First-principles data

c-BN, N vacancy, charge 0, spin 1/2, about D2d symmetry, nucleus: B with 4 N at 1.56 Å, 2.48 Å from the atom with the most spin, mean of 4 alike / hybrid DFT (HSE06) (remark: in a test radical the isotropic part was over 25% off the all-electron value) / isotropic component of the boron-11 hyperfine interaction: 7.38 MHz / dipolar hyperfine coupling T of ¹¹B (A∥ = a_iso + 2T): 0.87 MHz
α-quartz SiO2 (P3221), B on Si's site next to P on Si's site, charge -1, spin 1/2, about C1 symmetry, nucleus: B with 4 O at 1.46 to 1.49 Å, part of the defect, 2.83 Å from the atom with the most spin / PBEsol on HSE06 geometries (remark: this charge is never the stable one) / isotropic component of the boron-11 hyperfine interaction: -4.27 MHz / dipolar hyperfine coupling T of ¹¹B (A∥ = a_iso + 2T): 1.29 MHz / e²qQ/h for ¹¹B: 0.30 MHz / site spin magnetisation (Voronoi-cell integration): 0.000 electrons